Calculated properties

We ran MS-PBEl on Sr3Pd7Al2 (R-3m) and found that its average DOS within approximately ±0.4 eV of the Fermi level is 0.371 states/eV per atom.
When inverse Heusler Mn2CoGa (F-43m) is calculated with DFT (PBEsol) (remark: doubtful), the average volume per atom is 11.4 Å^3/atom.
We ran DFT (PBEsol) on RuRh₂Pt (P4mm) and found that its average DOS within approximately ±0.2 eV of the Fermi level is 1.160 states/eV per atom, its average vF is 4.417 10⁵ m/s, its shear modulus (VRH average) is 170.2 GPa, its Hill Young's modulus EH is 429.7 GPa, its C11 is 566.7 GPa and its C12 is 134.3 GPa.
We ran LDA+SOC on Cs₂WBr₆ (Fm3̄m) and found that its calculated band-gap energy is 0.00 eV.
When SnMoS₃Se (C2/m) is calculated with LDA (VWN), the calculated band-gap energy is 0.00 eV.
When the (101) surface of PuTe2 (P4/nmm) (7.8 Å film) is calculated with DFT (PBEsol), the total magnetic moment per atom is 1.67 μ_B/atom.
When a Mg_Na center in NaLiBa₂H₆ (P4/mmm) (1-in-4 replacement) is calculated with r2SCAN+D3(BJ) (remark: doubtful: it includes the strain energy of another functional's geometry), the substitution energy is 0.27 eV.
We ran r2SCAN meta-GGA on MgLa₂Ni₄Ge₃ (P4̄m2) and found that its average DOS within approximately ±0.4 eV of the Fermi level is 0.692 states/eV per atom.
We ran r2SCAN meta-GGA on CsRbCa₂H₆ (Fm3̄m) and found that its formation enthalpy is -0.50 eV atom⁻¹.
When the (100) surface of ScCuB (Cmcm) (5.1 Å film) is calculated with DFT (PBEsol), the work function φ is 4.14 eV.
When a V_Hg× center (site 4 of 4) in CdHg₄As₂I₄ (P2₁) (supercell size: 44 atoms, reference: pure elements) is calculated with HSE06 hybrid DFT (remark: doubtful: it includes the strain energy of another functional's geometry), the energy of formation is 2.91 eV.
We ran GFN1-xTB (tight binding) on a V_Si× center (site 2 of 15) in ordered Sn₀.₀₆₂₅Si₀.₉₃₇₅ (P3m1) (64 atoms/cell) and found that its average DOS within approximately ±0.4 eV of the Fermi level is 0.148 states/eV per atom.
We ran r2SCAN meta-GGA on a (010)-oriented surface of BiSeI (Pnma) (film 6.3 angstroms in thickness) and found that its surface energy is 0.37 J/m².
When a Mn_Rh center in Hf₃Rh₂PdGaAl₂ (Cm) (1-in-6 replacement) is calculated with r2SCAN+rVV10, the substitution energy is 2.13 eV.
We ran DFT (PBEsol) on a (100)-oriented surface of LaFeIrSi₂ (I4̄m2) (film 10.2 angstroms in thickness) and found that its surface energy is 2.05 J/m².
We ran PET-OMat-S (machine-learned potential) on Mg4In5Ga (P4/mmm) and found that its formation enthalpy is -0.07 eV atom⁻¹.